First-principles data

Crystal & Symmetry & System & Theory & Result \\
\hline
sodium ditellurite & C2/c, no. 15 & point defect Co_Te, site 8f at 0.06 0.5 0.18 & r2SCAN with HSE06 band edges & charge-state transition level (2−/3−) referenced to the VBM 3.92 eV; charge-state transition level (2−/3−) under the CBM 0.17 eV \\
AgRh(SO4)2 & C2/m, no. 12 & (110) facet, outermost layer half a plane of O, subsurface S, half a plane of O and 2 O, from the bulk band edges & r2SCAN meta-GGA & CBM depth below vacuum 6.94 eV \\